Computed values

h-boron nitride, v_{B} defect, at the measured lattice, charge 0, spin 1/2, about C2v symmetry, nucleus: B with 3 N at 1.40 to 1.45 Å, 1.4 Å from the atom with the most spin, mean of 2 alike; PBEsol on HSE06 geometries (remark: may be spin-contaminated); isotropic ¹¹B hyperfine coupling a -5.29 MHz; axial ¹¹B hyperfine coupling b (A∥ = a + 2b) 5.95 MHz; quadrupole coupling eQVzz/h of ¹¹B 3.21 MHz; net spin on the atom (in its Voronoi cell) 0.009 electrons